1. MnAg2P2S6 (C2/c, No. 15): r2SCAN+rVV10 m*_DOS,h 6.2 m0, effective density of states in the valence band at 300 K 3.9e+20 per cm³, E(VB) − E(VB−1) in the spin channel of the valence-band maximum 0.00 eV
2. PaTl4S4 (C2/m, No. 12): r2SCAN+rVV10 m*_DOS,h 14 m0, effective density of states in the valence band at 300 K 1.3e+21 per cm³, E(VB) − E(VB−1) in the spin channel of the valence-band maximum 1.40 eV
3. PdHgBr6 (C2/m, No. 12): r2SCAN+rVV10 m*_DOS,h 5.3 m0, effective density of states in the valence band at 300 K 3.1e+20 per cm³, splitting of the top two valence bands 0.00 eV
4. PdIBr4 (P-1, No. 2): r2SCAN+rVV10 m*_DOS,h 6.6 m0, effective density of states in the valence band at 300 K 4.2e+20 per cm³, E(VB) − E(VB−1) in the spin channel of the valence-band maximum 0.06 eV
5. neptunium triiodide (NpI3) (Cmcm, No. 63): r2SCAN+rVV10 m*_DOS,h 2.8 m0, effective density of states in the valence band at 300 K 1.2e+20 per cm³, E(VB) − E(VB−1) in the spin channel of the valence-band maximum 0.01 eV
6. Pb2SrO2Cl2 (C2/m, No. 12): r2SCAN+rVV10 m*_DOS,h 5.2 m0, effective density of states in the valence band at 300 K 3e+20 per cm³, splitting of the top two valence bands 0.62 eV
7. BiCaBS4 (C2/m, No. 12): r2SCAN+rVV10 m*_DOS,h 1.7 m0, effective density of states in the valence band at 300 K 5.6e+19 per cm³, splitting of the top two valence bands 0.23 eV
8. KOH·4H2O (P2_1/c, No. 14): r2SCAN+rVV10 m*_DOS,h 21 m0, effective density of states in the valence band at 300 K 2.5e+21 per cm³, splitting of the top two valence bands 0.00 eV
9. Hf2TeS6 (C2/m, No. 12): r2SCAN+rVV10 m*_DOS,h 2.4 m0, effective density of states in the valence band at 300 K 9.4e+19 per cm³, splitting of the top two valence bands 0.43 eV
10. Li2HPO3·H2O (P2_1/c, No. 14): r2SCAN+rVV10 m*_DOS,h 4.6 m0, effective density of states in the valence band at 300 K 2.5e+20 per cm³, splitting of the top two valence bands 0.00 eV
11. FeGeOSe (Pca2_1, No. 29): r2SCAN+rVV10 m*_DOS,h 2.9 m0, effective density of states in the valence band at 300 K 1.3e+20 per cm³, E(VB) − E(VB−1) in the spin channel of the valence-band maximum 0.00 eV
12. MgGe2Br6 (C2/m, No. 12): r2SCAN+rVV10 m*_DOS,h 4.6 m0, effective density of states in the valence band at 300 K 2.5e+20 per cm³, splitting of the top two valence bands 0.01 eV
13. ZrTeS4 (Pmn2_1, No. 31): r2SCAN+rVV10 m*_DOS,h 1.5 m0, effective density of states in the valence band at 300 K 4.8e+19 per cm³, splitting of the top two valence bands 0.00 eV
14. Bi2TeSeI2 (Pm, No. 6): r2SCAN+rVV10 m*_DOS,h 2.9 m0, effective density of states in the valence band at 300 K 1.2e+20 per cm³, splitting of the top two valence bands 0.26 eV
15. tin monosulfide (SnS) (Cmc2_1, No. 36): r2SCAN+rVV10 m*_DOS,h 0.65 m0, effective density of states in the valence band at 300 K 1.3e+19 per cm³, splitting of the top two valence bands 0.61 eV
16. SrSb2F12 (P-1, No. 2): r2SCAN+rVV10 m*_DOS,h 19 m0, effective density of states in the valence band at 300 K 2.1e+21 per cm³, splitting of the top two valence bands 0.00 eV
17. La2Bi7O14 (P1): r²SCAN m*_DOS,h 5.6 m0, effective density of states in the valence band at 300 K 3.3e+20 per cm³, E(VB) − E(VB−1) in the spin channel of the valence-band maximum 0.24 eV
18. InGeTaS5 (P-1, No. 2): r²SCAN m*_DOS,h 1.7 m0, effective density of states in the valence band at 300 K 5.4e+19 per cm³, splitting of the top two valence bands 0.44 eV
19. PaCuLiTe3 (Cmcm, No. 63): r2SCAN+rVV10 m*_DOS,h 2.1 m0, effective density of states in the valence band at 300 K 7.5e+19 per cm³, E(VB) − E(VB−1) in the spin channel of the valence-band maximum 0.00 eV
20. Er(IO3)3·2H2O (P-1, No. 2): r2SCAN+rVV10 m*_DOS,h 7.9 m0, effective density of states in the valence band at 300 K 5.6e+20 per cm³, splitting of the top two valence bands 0.00 eV
21. C7H2AgI3O2 (P2_1/c, No. 14): r2SCAN+rVV10 m*_DOS,h 6.9 m0, effective density of states in the valence band at 300 K 4.6e+20 per cm³, splitting of the top two valence bands 0.00 eV
22. RbN2H6I (C2/c, No. 15): r2SCAN+rVV10 m*_DOS,h 8.2 m0, effective density of states in the valence band at 300 K 5.9e+20 per cm³, splitting of the top two valence bands 0.02 eV
23. pertechnetyl fluoride (TcO3F) (P2_1/c, No. 14): r2SCAN+rVV10 m*_DOS,h 8.7 m0, effective density of states in the valence band at 300 K 6.5e+20 per cm³, splitting of the top two valence bands 0.00 eV
24. mercury(I) perrhenate (HgReO4) (P2_1/c, No. 14): r2SCAN+rVV10 m*_DOS,h 6.0 m0, effective density of states in the valence band at 300 K 3.7e+20 per cm³, splitting of the top two valence bands 0.00 eV